First-principles data

Within HSE, ilmenite-type magnesium metastannate (remark: or more) is found to have a least vertical distance from the electrons' band to the next, near its edge, in HSE06 of 3 eV.
spinel ZnGa2O4 (Fd-3m) was studied in HSE (remark: or more), where its least vertical distance from the electrons' band to the next, near its edge, in HSE06 equals 3 eV.
Within HSE, tetragonal strontium tin oxide (remark: or more) is found to have a least vertical distance from the electrons' band to the next, near its edge, in HSE06 of 3 eV.
3R-copper indium oxide was studied in HSE (remark: or more), where its least vertical distance from the electrons' band to the next, near its edge, in HSE06 equals 3 eV.
orthorhombic BiInO4 (bismuth indium oxide) (Cmmm) was studied in HSE (remark: or more), where its least vertical distance from the electrons' band to the next, near its edge, in HSE06 equals 3 eV and its least vertical distance from the electrons' band to the next, near its edge, in HSE06, up to 5 eV equals 5.00 eV.
Within HSE, Sr2Sb2O7 (Imma) (carriers: electrons) (remark: or more) is found to have a least vertical distance from the electrons' band to the next, near its edge, in HSE06 of 3 eV.
monoclinic Cd3PI2Cl (Pm) (carriers: both) was studied in HSE, where its least vertical distance from the electrons' band to the next, near its edge, in HSE06 equals 0.94 eV, its least vertical distance from the electrons' band to the next, near its edge, in HSE06, up to 5 eV equals 0.94 eV, its hole mass in HSE06, in the lightest direction equals 0.31 mₑ, its hole mass in HSE06, in the heaviest direction equals 7.00 mₑ, its density-of-states mass of the holes in HSE06 equals 1.06 mₑ and its assured density-of-states mass of the holes in HSE06 equals 1.06 mₑ.